Calculated properties

Q: What does DFT-r2SCAN give for BaYF5 [P2_1/m]?
A: The average Bader volume of Ba is 23.3 Å^3, the average Bader volume of Y is 12.3 Å^3 and the average Bader volume of F is 15.6 Å^3.